Computed values

Task: estimate the r²SCAN result for wurtzite AlN with Sb on 16.7% of the cation sites (stress-free, one quasi-random Al40Sb8N48 cell, uniform polarization reversal through the layered hexagonal structure) (remark: not checked against measurements).
Answer: energy offset of the reversed-polarization state from the starting state, without dopant migration -8.8 meV per formula unit